First-principles data

[HSE06] Hf2Ta2Se2Te5S (Cm) (remark: doubtful: it includes the strain energy of another functional's geometry): energy of formation = -0.91 eV/atom
[LDA] Ir2CoNiRh2Al8 (Imm2) (remark: doubtful: it includes the strain energy of another functional's geometry): energy of formation = -0.79 eV/atom
[r2SCAN] CoPd2Ni5 (R3m) (remark: doubtful: it includes the strain energy of another functional's geometry): energy of formation = 0.08 eV/atom
[PBEsol] Cd3SnPb2As3Sb3 (Cm, no. 8): energy of formation = 0.06 eV/atom
[r2SCAN] B4AlP3As2 (Imm2, no. 44): energy of formation = -0.27 eV/atom
[r2SCAN+D3(BJ)] LaH2Cl (R-3m, no. 166): energy of formation = -1.45 eV/atom
[r2SCAN] In3Au2Sb5 (C2/m, no. 12): energy of formation = -0.03 eV/atom
[r2SCAN] RhB (rhodium monoboride) (P63/mmc, no. 194): energy of formation = -0.43 eV/atom
[PBEsol] CsAg2BrCl2 (Cmcm, no. 63): energy of formation = -0.96 eV/atom
[HSE06] In4GaAl3Sb8 (Cm, no. 8) (remark: doubtful: it includes the strain energy of another functional's geometry): energy of formation = -0.24 eV/atom
[HSE06] Ni4ZnAl (C2/m, no. 12) (remark: doubtful: it includes the strain energy of another functional's geometry): energy of formation = -0.24 eV/atom
[PBEsol] YB4 (yttrium tetraboride) (P4/mbm, no. 127): energy of formation = -0.63 eV/atom; vs observed: formation enthalpy = -261.7 kJ/mol (UB4 type, 298 K, reaction calorimetry with Pt)
[r2SCAN] La2PTe (Pmmn, no. 59): energy of formation = -1.89 eV/atom
[LDA] ScMo2Al2In2 (Imm2, no. 44): energy of formation = -0.16 eV/atom
[BEEF-vdW] Fe2PtNi6 (C2/m, no. 12) (remark: doubtful: it includes the strain energy of another functional's geometry): energy of formation = -0.06 eV/atom
[SevenNet-0 (machine-learned potential)] Fe3Co8NiPd (Cm, no. 8): energy of formation = 0.01 eV/atom
[PBEsol] Sc3Au2Zn4 (C2/m, no. 12): energy of formation = -0.56 eV/atom
[PET-OMAD-S (machine-learned potential)] Y2CuSe (Cmcm, no. 63): energy of formation = -1.05 eV/atom
[r2SCAN+rVV10] FeNiSe4 (C2/m, no. 12): energy of formation = -0.29 eV/atom
[HSE06] Ti2WCu (P4/mmm, no. 123) (remark: doubtful: it includes the strain energy of another functional's geometry): energy of formation = 0.00 eV/atom
[r2SCAN+SOC] ZrGa2Al (I-4m2): energy of formation = -0.53 eV/atom
[LDA] Al2PbBr6 (R3, no. 146) (remark: doubtful: it includes the strain energy of another functional's geometry): energy of formation = -1.17 eV/atom
[optB88-vdW] YZnSn2 (P4/nmm, no. 129) (remark: doubtful: it includes the strain energy of another functional's geometry): energy of formation = -0.45 eV/atom
[HSE06] Mg2Cd3S4Se (Imm2, no. 44): energy of formation = -1.08 eV/atom
[r2SCAN] Sr3PbTe4 (P4/mmm, no. 123): energy of formation = -1.66 eV/atom
[rev-vdW-DF2] HfMn4As2 (P42/mnm, no. 136) (remark: doubtful: it includes the strain energy of another functional's geometry): energy of formation = -0.37 eV/atom
[vdW-DF3-opt2] Ga5BN6 (P-62m, no. 189): energy of formation = -0.29 eV/atom
[r2SCAN] Nb4Co3Ni5 (Amm2, no. 38) (remark: doubtful: it includes the strain energy of another functional's geometry): energy of formation = -0.12 eV/atom
[PBEsol] AgCu4Al2 (I4/mmm, no. 139): energy of formation = -0.15 eV/atom
[OFR2] NbMoSe2Te2 (Cm, no. 8) (remark: doubtful: it includes the strain energy of another functional's geometry): energy of formation = -0.60 eV/atom
[r2SCAN+D3(BJ)] Lu2PbCl2 (R-3m, no. 166): energy of formation = -1.55 eV/atom
[SCAN] YScTaNbO8 (P2, no. 3) (remark: doubtful: it includes the strain energy of another functional's geometry): energy of formation = -3.51 eV/atom